## pair of neutral Ti and As atoms in vacuum, lowest-energy spin-unrestricted solution found
scalar-relativistic r2SCAN results
spin-squared expectation value ⟨S²⟩ at 1.2 Å: 3.76
spin-squared expectation value ⟨S²⟩ at 1.3 Å: 3.76
spin-squared expectation value ⟨S²⟩ at 1.4 Å: 3.76
spin-squared expectation value ⟨S²⟩ at 1.5 Å: 3.76
spin-squared expectation value ⟨S²⟩ at 1.6 Å: 3.77
spin-squared expectation value ⟨S²⟩ at 1.8 Å: 0.77

## pair of neutral Ar and Au atoms in vacuum, lowest-energy spin-unrestricted solution found
scalar-relativistic r2SCAN results
spin-squared expectation value ⟨S²⟩ at 2.2 Å: 0.75
spin-squared expectation value ⟨S²⟩ at 2.4 Å: 0.75
spin-squared expectation value ⟨S²⟩ at 2.6 Å: 0.75
spin-squared expectation value ⟨S²⟩ at 2.8 Å: 0.75
spin-squared expectation value ⟨S²⟩ at 3 Å: 0.75

## pair of neutral In and I atoms in vacuum, lowest-energy spin-unrestricted solution found
scalar-relativistic r2SCAN results
spin-squared expectation value ⟨S²⟩ at 1.4 Å: 0.00
spin-squared expectation value ⟨S²⟩ at 1.5 Å: 0.00
spin-squared expectation value ⟨S²⟩ at 1.6 Å: 0.00
spin-squared expectation value ⟨S²⟩ at 1.8 Å: 0.00
spin-squared expectation value ⟨S²⟩ at 2 Å: 0.00
spin-squared expectation value ⟨S²⟩ at 2.2 Å: 0.00

## an isolated pair of neutral H and W atoms, lowest electronic state found, spin-unrestricted
scalar-relativistic r2SCAN results
spin-squared expectation value ⟨S²⟩ at 0.7 Å: 8.75
spin-squared expectation value ⟨S²⟩ at 0.8 Å: 8.75
spin-squared expectation value ⟨S²⟩ at 0.9 Å: 8.75
spin-squared expectation value ⟨S²⟩ at 1 Å: 8.76
spin-squared expectation value ⟨S²⟩ at 1.1 Å: 8.76
spin-squared expectation value ⟨S²⟩ at 1.2 Å: 8.76

## pair of neutral Br and Cd atoms in vacuum, lowest-energy spin-unrestricted solution found
scalar-relativistic r2SCAN results
spin-squared expectation value ⟨S²⟩ at 1.3 Å: 0.75
spin-squared expectation value ⟨S²⟩ at 1.4 Å: 0.75
spin-squared expectation value ⟨S²⟩ at 1.5 Å: 0.75
spin-squared expectation value ⟨S²⟩ at 1.6 Å: 0.75
spin-squared expectation value ⟨S²⟩ at 1.8 Å: 0.75
spin-squared expectation value ⟨S²⟩ at 2 Å: 0.75

## pair of neutral Li and Xe atoms in vacuum, lowest-energy spin-unrestricted solution found
scalar-relativistic r2SCAN results
spin-squared expectation value ⟨S²⟩ at 0.1 Å: 3.75
spin-squared expectation value ⟨S²⟩ at 0.125 Å: 0.85
spin-squared expectation value ⟨S²⟩ at 0.15 Å: 0.75
spin-squared expectation value ⟨S²⟩ at 0.2 Å: 0.75
spin-squared expectation value ⟨S²⟩ at 0.25 Å: 0.75
spin-squared expectation value ⟨S²⟩ at 0.3 Å: 0.75

## pair of neutral C and Lu atoms in vacuum, lowest-energy spin-unrestricted solution found
scalar-relativistic r2SCAN results
spin-squared expectation value ⟨S²⟩ at 1.1 Å: 0.75
spin-squared expectation value ⟨S²⟩ at 1.2 Å: 0.75
spin-squared expectation value ⟨S²⟩ at 1.3 Å: 0.75
spin-squared expectation value ⟨S²⟩ at 1.4 Å: 0.76
spin-squared expectation value ⟨S²⟩ at 1.5 Å: 0.76
spin-squared expectation value ⟨S²⟩ at 1.6 Å: 0.76

## pair of neutral As and In atoms in vacuum, lowest-energy spin-unrestricted solution found
scalar-relativistic r2SCAN results
spin-squared expectation value ⟨S²⟩ at 2.2 Å: 2.01
spin-squared expectation value ⟨S²⟩ at 2.4 Å: 2.02

## pair of neutral Si and Os atoms in vacuum, lowest-energy spin-unrestricted solution found
scalar-relativistic r2SCAN results
spin-squared expectation value ⟨S²⟩ at 0.6 Å: 2.01
spin-squared expectation value ⟨S²⟩ at 0.7 Å: 2.01
spin-squared expectation value ⟨S²⟩ at 0.8 Å: 2.01
spin-squared expectation value ⟨S²⟩ at 0.9 Å: 0.00
spin-squared expectation value ⟨S²⟩ at 1 Å: 0.00
spin-squared expectation value ⟨S²⟩ at 1.1 Å: 0.00

## an isolated pair of neutral Y and Ag atoms, lowest electronic state found, spin-unrestricted
scalar-relativistic r2SCAN results
spin-squared expectation value ⟨S²⟩ at 0.3 Å: 2.03
spin-squared expectation value ⟨S²⟩ at 0.35 Å: 2.02
spin-squared expectation value ⟨S²⟩ at 0.4 Å: 0.78
spin-squared expectation value ⟨S²⟩ at 0.45 Å: 2.03
spin-squared expectation value ⟨S²⟩ at 0.5 Å: 1.01
spin-squared expectation value ⟨S²⟩ at 0.6 Å: 6.01

## pair of neutral B and Sn atoms in vacuum, lowest-energy spin-unrestricted solution found
scalar-relativistic r2SCAN results
spin-squared expectation value ⟨S²⟩ at 0.9 Å: 0.76
spin-squared expectation value ⟨S²⟩ at 1 Å: 0.76
spin-squared expectation value ⟨S²⟩ at 1.1 Å: 0.76
spin-squared expectation value ⟨S²⟩ at 1.2 Å: 0.76
spin-squared expectation value ⟨S²⟩ at 1.3 Å: 0.76
spin-squared expectation value ⟨S²⟩ at 1.4 Å: 0.76

## an isolated pair of neutral Ca and Ir atoms, lowest electronic state found, spin-unrestricted
scalar-relativistic r2SCAN results
spin-squared expectation value ⟨S²⟩ at 0.3 Å: 0.88
spin-squared expectation value ⟨S²⟩ at 0.35 Å: 0.75
spin-squared expectation value ⟨S²⟩ at 0.4 Å: 0.75
spin-squared expectation value ⟨S²⟩ at 0.45 Å: 0.76
spin-squared expectation value ⟨S²⟩ at 0.5 Å: 0.75
spin-squared expectation value ⟨S²⟩ at 0.6 Å: 0.75

## an isolated pair of neutral H and Ge atoms, lowest electronic state found, spin-unrestricted
scalar-relativistic r2SCAN results
spin-squared expectation value ⟨S²⟩ at 0.25 Å: 3.75
spin-squared expectation value ⟨S²⟩ at 0.3 Å: 3.75
spin-squared expectation value ⟨S²⟩ at 0.35 Å: 3.75
spin-squared expectation value ⟨S²⟩ at 0.4 Å: 3.75
spin-squared expectation value ⟨S²⟩ at 0.45 Å: 3.75
spin-squared expectation value ⟨S²⟩ at 0.5 Å: 3.75

## pair of neutral Ti and Cd atoms in vacuum, lowest-energy spin-unrestricted solution found
scalar-relativistic r2SCAN results
spin-squared expectation value ⟨S²⟩ at 0.3 Å: 0.00
spin-squared expectation value ⟨S²⟩ at 0.35 Å: 0.00
spin-squared expectation value ⟨S²⟩ at 0.4 Å: 2.00
spin-squared expectation value ⟨S²⟩ at 0.45 Å: 2.02
spin-squared expectation value ⟨S²⟩ at 0.5 Å: 2.01
spin-squared expectation value ⟨S²⟩ at 0.6 Å: 6.02

## pair of neutral Ca and Ti atoms in vacuum, lowest-energy spin-unrestricted solution found
scalar-relativistic r2SCAN results
spin-squared expectation value ⟨S²⟩ at 0.5 Å: 0.00
spin-squared expectation value ⟨S²⟩ at 0.6 Å: 0.00
spin-squared expectation value ⟨S²⟩ at 0.7 Å: 0.00
spin-squared expectation value ⟨S²⟩ at 0.8 Å: 2.00
spin-squared expectation value ⟨S²⟩ at 0.9 Å: 1.00
spin-squared expectation value ⟨S²⟩ at 1 Å: 6.01

## an isolated pair of neutral Na and Nb atoms, lowest electronic state found, spin-unrestricted
scalar-relativistic r2SCAN results
spin-squared expectation value ⟨S²⟩ at 1.1 Å: 6.19
spin-squared expectation value ⟨S²⟩ at 1.2 Å: 6.18
spin-squared expectation value ⟨S²⟩ at 1.3 Å: 6.17
spin-squared expectation value ⟨S²⟩ at 1.4 Å: 6.18
spin-squared expectation value ⟨S²⟩ at 1.5 Å: 6.20
spin-squared expectation value ⟨S²⟩ at 1.6 Å: 6.22

## pair of neutral In and Bi atoms in vacuum, lowest-energy spin-unrestricted solution found
scalar-relativistic r2SCAN results
spin-squared expectation value ⟨S²⟩ at 2.6 Å: 2.02

## an isolated pair of neutral Zr and Bi atoms, lowest electronic state found, spin-unrestricted
scalar-relativistic r2SCAN results
spin-squared expectation value ⟨S²⟩ at 0.8 Å: 0.75
spin-squared expectation value ⟨S²⟩ at 0.9 Å: 0.75
spin-squared expectation value ⟨S²⟩ at 1 Å: 0.75
spin-squared expectation value ⟨S²⟩ at 1.1 Å: 0.75
spin-squared expectation value ⟨S²⟩ at 1.2 Å: 1.15
spin-squared expectation value ⟨S²⟩ at 1.3 Å: 3.76

## pair of neutral Fe and Se atoms in vacuum, lowest-energy spin-unrestricted solution found
scalar-relativistic r2SCAN results
spin-squared expectation value ⟨S²⟩ at 1.2 Å: 6.01
spin-squared expectation value ⟨S²⟩ at 1.3 Å: 6.01
spin-squared expectation value ⟨S²⟩ at 1.4 Å: 6.01
spin-squared expectation value ⟨S²⟩ at 1.5 Å: 6.02
spin-squared expectation value ⟨S²⟩ at 1.6 Å: 6.03
spin-squared expectation value ⟨S²⟩ at 1.8 Å: 6.04

## an isolated pair of neutral Al and Pb atoms, lowest electronic state found, spin-unrestricted
scalar-relativistic r2SCAN results
spin-squared expectation value ⟨S²⟩ at 1.2 Å: 0.76
spin-squared expectation value ⟨S²⟩ at 1.3 Å: 0.76
spin-squared expectation value ⟨S²⟩ at 1.4 Å: 0.76
spin-squared expectation value ⟨S²⟩ at 1.5 Å: 0.77
spin-squared expectation value ⟨S²⟩ at 1.6 Å: 0.77
spin-squared expectation value ⟨S²⟩ at 1.8 Å: 0.77

## pair of neutral Li and Cu atoms in vacuum, lowest-energy spin-unrestricted solution found
scalar-relativistic r2SCAN results
spin-squared expectation value ⟨S²⟩ at 1.3 Å: 0.00
spin-squared expectation value ⟨S²⟩ at 1.4 Å: 0.00
spin-squared expectation value ⟨S²⟩ at 1.5 Å: 0.00
spin-squared expectation value ⟨S²⟩ at 1.6 Å: 0.00
spin-squared expectation value ⟨S²⟩ at 1.8 Å: 0.00

## pair of neutral Rh and In atoms in vacuum, lowest-energy spin-unrestricted solution found
scalar-relativistic r2SCAN results
spin-squared expectation value ⟨S²⟩ at 1.4 Å: 0.00
spin-squared expectation value ⟨S²⟩ at 1.5 Å: 0.00
spin-squared expectation value ⟨S²⟩ at 1.6 Å: 0.00
spin-squared expectation value ⟨S²⟩ at 1.8 Å: 0.00
spin-squared expectation value ⟨S²⟩ at 2 Å: 0.35
spin-squared expectation value ⟨S²⟩ at 2.2 Å: 2.02

## an isolated pair of neutral In and Te atoms, lowest electronic state found, spin-unrestricted
scalar-relativistic r2SCAN results
spin-squared expectation value ⟨S²⟩ at 0.8 Å: 3.76
spin-squared expectation value ⟨S²⟩ at 0.9 Å: 0.76
spin-squared expectation value ⟨S²⟩ at 1 Å: 0.75
spin-squared expectation value ⟨S²⟩ at 1.1 Å: 0.75
spin-squared expectation value ⟨S²⟩ at 1.2 Å: 0.75
spin-squared expectation value ⟨S²⟩ at 1.3 Å: 0.75

## pair of neutral P and Tl atoms in vacuum, lowest-energy spin-unrestricted solution found
scalar-relativistic r2SCAN results
spin-squared expectation value ⟨S²⟩ at 1.2 Å: 0.00
spin-squared expectation value ⟨S²⟩ at 1.3 Å: 0.00
spin-squared expectation value ⟨S²⟩ at 1.4 Å: 0.00
spin-squared expectation value ⟨S²⟩ at 1.5 Å: 0.00
spin-squared expectation value ⟨S²⟩ at 1.6 Å: 0.00
spin-squared expectation value ⟨S²⟩ at 1.8 Å: 0.00